DFT results

formula  space group  functional  result
tetragonal Ba3HfO5  P4/ncc  r²SCAN  mass density 6.32 g cm⁻³; decomposition energy (negative if stable) 123 meV atom⁻¹; crystal binding energy relative to isolated atoms 6.12 eV per atom
tetragonal Ta7Ru16Al9  P4/mmm  r²SCAN  formation energy per atom -0.82 eV per atom
orthorhombic LuY2PtC  Cmcm  r²SCAN  mass density 8.80 g cm⁻³; crystal binding energy relative to isolated atoms 5.93 eV per atom; DOS at the Fermi level 0.692 per eV per atom
NaSbO2  Ccc2  r²SCAN  formation energy per atom -1.57 eV per atom